DFT results

[r²SCAN+rVV10//rev-vdW-DF2] H2O on Mo(321) with 6.3 preadsorbed I atoms per nm², periodic surface cell of 1.11 square nanometres (remark: the same calculation in rev-vdW-DF2 missed its lab check on clean surfaces): adsorption energy (negative if bound) = -0.76 eV, change in adsorption energy from the clean surface (positive if weaker) = 0.21 eV
[rev-vdW-DF2] Ru(CH2CHCHCH2)(PhEt) adsorbed on Ru(10-15) precovered with 1.2 PhEt per nm², 1.69 nm² cell, PhEt: ethylbenzene (remark: this method missed its lab check on clean surfaces; an adsorbate's ring lies on the surface, and has nearly left its metal): adsorption energy (negative if bound) = -4.98 eV, change in adsorption energy from the clean surface (positive if weaker) = -0.46 eV
[r²SCAN+rVV10//rev-vdW-DF2] SiH4 on silicon-terminated tetragonal WSi2(112) with a pre-existing CO coverage of 9.6 per nm², periodic surface cell of 1.24 square nanometres (remark: the same calculation in rev-vdW-DF2 missed its lab check on clean surfaces; the surface itself rearranges; the layer rearranges into a lower form than its reference; the layer has a lower arrangement that the search missed; the search may have missed a lower arrangement of the layer; may include a further rebuilding of the surface; the layer is metastable): adsorption energy (negative if bound) = -0.21 eV, change in adsorption energy from the clean surface (positive if weaker) = 0.01 eV
[ωB97M-V//r²SCAN+rVV10] trisilylamine adsorbed on amorphous HfO2 with 6.7 F per nm², adsorbed as the whole molecule, 0.84 per square nanometre (remark: not checked against measurements; one small patch, and a learned potential made the glass; the surface is metastable, as it has a lower form): adsorption energy (negative if bound) = -1.21 eV
[RPBE//rev-vdW-DF2] BH3 on Rh(211) with 10.3 preadsorbed B atoms per nm², periodic surface cell of 1.07 square nanometres (remark: the same calculation in rev-vdW-DF2 missed its lab check on clean surfaces): adsorption energy (negative if bound) = -1.95 eV, change in adsorption energy from the clean surface (positive if weaker) = 0.20 eV
[r²SCAN+rVV10//rev-vdW-DF2] H2O* on CsCl-structured RuSi(110), Ru/Si-terminated, precovered with 14.4 Si nm⁻², periodic surface cell of 0.97 square nanometres (remark: the same calculation in rev-vdW-DF2 missed its lab check on clean surfaces): adsorption energy (negative if bound) = -0.22 eV
[optB88-vdW//rev-vdW-DF2] PtF6 adsorbed on Si-terminated PtSi(011) (axes b < a < c) with 5.1 F per nm² adsorbed beforehand, periodic surface cell of 1.58 square nanometres (remark: the same calculation in rev-vdW-DF2 missed its lab check on clean surfaces; the surface itself rearranges; an adsorbed state may be short-lived): adsorption energy (negative if bound) = -4.37 eV
[optB88-vdW//rev-vdW-DF2] CH3_ad on the NiAl(110) facet terminated by both Al and Ni and already bearing Al(CH3) at a surface density of 3.2 nm⁻², periodic surface cell of 0.94 square nanometres (remark: the same calculation in rev-vdW-DF2 missed its lab check on clean surfaces): adsorption energy (negative if bound) = -1.66 eV, change in adsorption energy from the clean surface (positive if weaker) = -0.07 eV
[HSE06-D3//r²SCAN+rVV10] CoCp(CO)2 adsorbed on Si(110), with one H on each top Si atom, adsorbed as the whole molecule, 0.80 per square nanometre (remark: not checked against measurements): adsorption energy (negative if bound) = -0.49 eV
[r²SCAN+rVV10//rev-vdW-DF2] HF adsorbed on Si-terminated tetragonal MoSi2(112) precovered with 16.9 F per nm², 1.24 nm² cell (remark: the same calculation in rev-vdW-DF2 missed its lab check on clean surfaces; the surface itself rearranges; the layer has a lower arrangement that the search missed; may include a further rebuilding of the surface): adsorption energy (negative if bound) = -0.31 eV, change in adsorption energy from the clean surface (positive if weaker) = 0.00 eV
[r²SCAN+rVV10//rev-vdW-DF2] atomic Cl on CH3-precovered (6.8 nm⁻²) Co/Si-terminated CoSi(100), periodic surface cell of 1.17 square nanometres (remark: the same calculation in rev-vdW-DF2 missed its lab check on clean surfaces; the slab's lower magnetic state isn't used): adsorption energy (negative if bound) = -3.08 eV, change in adsorption energy from the clean surface (positive if weaker) = 0.46 eV
[rev-vdW-DF2] N2H4 adsorbed on Ir(211) precovered with 1.6 (Cp) per nm², 1.82 nm² cell (remark: this method missed its lab check on clean surfaces): adsorption energy (negative if bound) = -1.63 eV